First-principles data

ordered Hf0.5Zr0.5O2 (Pc, No. 7), complex formed by a substitutional Ga impurity at the Hf site and a substitutional Si impurity at the Hf site (Ga_{Hf}–Si_{Hf}), polar orthorhombic phase, Hf and Zr in alternate (001) planes, charge 0, spin 1/2, about C1 symmetry, nucleus: Hf with 7 O at 2.10 to 2.27 Å, 3.61 Å from the atom with the most spin; r2SCAN on HSE06 geometries (remark: a lower, rearranged state exists; the isotropic part lacks core polarization); ¹⁷⁷Hf Fermi contact hyperfine interaction -9.58 MHz; dipolar ¹⁷⁷Hf hyperfine coupling constant T (A∥ = a_iso + 2T) 0.33 MHz
m-hafnium(IV) oxide, complex formed by a substitutional Ba impurity at the Hf site and a substitutional W impurity at the Hf site (Ba_{Hf}–W_{Hf}), charge -2, spin 1, about C1 symmetry, nucleus: Hf with 7 O at 2.05 to 2.25 Å, 3.46 Å from the atom with the most spin; HSE06 (remark: hardly checked against measurements for such a metal; the isotropic part lacks core polarization); ¹⁷⁷Hf Fermi contact hyperfine interaction 5.22 MHz; dipolar ¹⁷⁷Hf hyperfine coupling constant T (A∥ = a_iso + 2T) 0.22 MHz
hafnon (hafnium(IV) silicate), complex formed by a substitutional Al impurity at the Si site and a substitutional Y impurity at the Hf site (Al_{Si}–Y_{Hf}), charge -1, spin 1/2, about Cs symmetry, nucleus: Hf with 8 O at 2.02 to 2.30 Å, 4.47 Å from the atom with the most spin; PBEsol on HSE06 geometries (remark: the isotropic part lacks core polarization); ¹⁷⁷Hf Fermi contact hyperfine interaction -2.25 MHz; dipolar ¹⁷⁷Hf hyperfine coupling constant T (A∥ = a_iso + 2T) -0.08 MHz